Calculations on an O vacancy holding one H (charge 0; as H on metal; the missing O was bonded to 1 In, 1 Ga and 2 Zn; nearest metals Ga at 1.8 Å, Zn at 1.9 Å, Zn at 2.2 Å, In at 2.4 Å and Zn at 3.4 Å) in a-InGaZnO$_{4}$ (cooling rate 270 K/ps) with r²SCAN (remark: not checked against measurements; a learned potential made the glass; it may ionize in a larger cell; this form is never the stable one in HSE06) yield a standard deviation σ of the entire In, Ga and H hyperfine pattern in ESR of 159.2 mT, a square root of the second central moment of the full EPR spectrum due to In, Ga and H hyperfine interactions without the nucleus contributing most of 56.2 mT and a fractional spin participation ratio in a supercell of approximately 170 atoms of 0.065.